Simulation summary

According to r2SCAN, Zn<sub>2</sub>GeS<sub>4</sub> (I-4) has a volume per atom of 20.7 Å^3/atom.